Calculations on rhombohedral Ir-Pt compound IrPt [R3̄m, rhombohedral] ((101̄0) in-plane biaxial strain of -1.5%) with MACE-MPA-0 (machine-learned potential) yield an energy relative to the unstrained cell of 11.01 meV/atom and a mean in-plane stress, positive in tension of -8.045 GPa. Calculations on trigonal Fe-Co-Ni compound FeCo₄Ni₃ [P3m1, trigonal] (shear strain of +1.8% between the [112̄0] and [11̄00] directions) with MEAM (force field) yield an energy relative to the unstrained cell of 0.985 meV/atom and a shear stress of 1.577 GPa. Calculations on orthorhombic InBAsP [Pmn2₁, orthorhombic] (-2.4% biaxial (001) strain at constant perpendicular cell length) with PET-OMAD-S+D3(BJ) (machine-learned potential) yield an energy relative to the unstrained cell of 14.77 meV/atom and a mean in-plane stress, positive in tension of -5.742 GPa. With GFN1-xTB (tight binding), we obtain for trigonal SiC [P3m1, trigonal] ((0001) in-plane biaxial strain of +1.5%) an energy relative to the unstrained cell of 7.592 meV/atom and a mean in-plane stress, positive in tension of 7.009 GPa. With WC, we obtain for orthorhombic SiGe [Pmma, orthorhombic] ((100) in-plane biaxial strain of +1.2%) an energy relative to the unstrained cell of 3.507 meV/atom and a mean in-plane stress, positive in tension of 2.102 GPa. Calculations on hexagonal TiCoGe (titanium cobalt germanide) [P6̄2m, hexagonal] ((0001) in-plane biaxial strain of -0.75%) with MACE-MPA-0 (machine-learned potential) yield an energy relative to the unstrained cell of 0.967 meV/atom and a mean in-plane stress, positive in tension of -1.524 GPa. With DFT-PBEsol, we obtain for rocksalt YbSe [Fm3̄m, cubic] ((001) in-plane biaxial strain of +2%) (remark: 4f levels left out) an energy relative to the unstrained cell of 8.881 meV/atom and a mean in-plane stress, positive in tension of 2.798 GPa. With PBE+D3(BJ), we obtain for SnPtS4 [P3m1] (+1.6% biaxial strain in the (0001) plane, other dimensions held) an energy relative to the unstrained cell of 6.445 meV/atom and a mean in-plane stress, positive in tension of 3.036 GPa. Calculations on an isolated sheet of SnSe (tin selenide) (+4.8% in-plane biaxial strain) with DFT (LDA) yield an energy relative to the unstrained cell of 36.63 meV/atom and a mean in-plane stress, positive in tension of 2.332 N/m. Calculations on Mn2O3 [Ia-3] (+0.75% uniaxial strain along [001]) with MACE-MPA-0 (machine-learned potential) yield an energy relative to the unstrained cell of 0.238 meV/atom and a uniaxial stress, positive in tension of 1.038 GPa. Calculations on an isolated sheet of WS₂ (tungsten sulfide) (uniaxial strain of +3.2% in the sheet plane, transverse to the shortest primitive vector, no Poisson relaxation) with PET-OMat-S (machine-learned potential) yield an energy relative to the unstrained cell of 11.93 meV/atom and a uniaxial stress, positive in tension of 4.030 N/m. Calculations on orthorhombic Hf₂ZrTiO₈ (hafnium zirconium titanium oxide) [C222, orthorhombic] ((001) in-plane biaxial strain of +3.6%) with PET-OMAD-S (machine-learned potential) yield an energy relative to the unstrained cell of 19.00 meV/atom and a mean in-plane stress, positive in tension of 6.409 GPa. Calculations on a sheet of AlIn4GaTe3Se3 (+1.5% biaxial strain in its plane) with PET-OMat-S (machine-learned potential) yield an energy relative to the unstrained cell of 3.257 meV/atom and a mean in-plane stress, positive in tension of 0.900 N/m. With CHGNet 0.3.0 (machine-learned potential), we obtain for B2 LiAu (shear strain of +4.5% between the [001] and [110] directions) an energy relative to the unstrained cell of 1.829 meV/atom and a shear stress of 0.881 GPa. Calculations on rhombohedral SnSi₄ (tin silicide) [R3̄m, rhombohedral] ((101̄0) in-plane biaxial strain of -2.4%) with DFT-PBE yield an energy relative to the unstrained cell of 13.79 meV/atom and a mean in-plane stress, positive in tension of -3.951 GPa. With MACE-MPA-0 (machine-learned potential), we obtain for trigonal InAlN₂ (indium aluminum nitride) [P3m1, trigonal] (+1.5% strain applied along the [0001] axis) an energy relative to the unstrained cell of 2.187 meV/atom and a uniaxial stress, positive in tension of 3.584 GPa. With PET-OMat-S (machine-learned potential), we obtain for tetragonal CoNiSi₂ (cobalt nickel silicide) [P4/mmm, tetragonal] ((100) in-plane biaxial strain of -2.4%) an energy relative to the unstrained cell of 3.290 meV/atom and a mean in-plane stress, positive in tension of -1.823 GPa. With rigid-ion Morse (force field), we obtain for monoclinic Mg₄Zn₃O₇ (magnesium zinc oxide) [Cm, monoclinic] (+3% strain applied along the [001] axis) an energy relative to the unstrained cell of 7.262 meV/atom and a uniaxial stress, positive in tension of 8.463 GPa. With DFT-r2SCAN, we obtain for tetragonal TiV₄Si₃ (titanium vanadium silicide) [I4/mcm, tetragonal] (+3% biaxial (001) strain at constant perpendicular cell length) an energy relative to the unstrained cell of 33.87 meV/atom and a mean in-plane stress, positive in tension of 12.82 GPa. Calculations on cubic Cs₃Sb (-1.2% strain applied along the [110] axis) with DFT-PBEsol yield an energy relative to the unstrained cell of 0.260 meV/atom and a uniaxial stress, positive in tension of -0.143 GPa. With DFT (LDA), we obtain for Ag3Cu3Sn2 [Pmm2] (-0.75% biaxial strain in the (100) plane) (remark: doubtful) an energy relative to the unstrained cell of 0.810 meV/atom. With MACE-MPA-0 (machine-learned potential), we obtain for rhombohedral K₄CdP₂ (potassium cadmium phosphide) [R3̄m, rhombohedral] (uniaxial ε_[0001] = +3%, ε⊥ = 0) an energy relative to the unstrained cell of 4.031 meV/atom and a uniaxial stress, positive in tension of 1.143 GPa. With PET-MAD-S 1.6 (machine-learned potential), we obtain for monoclinic HfTiGeSi₃ [C2, monoclinic] ((001) in-plane biaxial strain of +1.2%) an energy relative to the unstrained cell of 3.474 meV/atom and a mean in-plane stress, positive in tension of 2.900 GPa. Calculations on wurtzite AlP [P63mc] (-2.4% biaxial strain in the (11-20) plane) with GFN1-xTB (tight binding) yield an energy relative to the unstrained cell of 10.69 meV/atom and a mean in-plane stress, positive in tension of -3.320 GPa.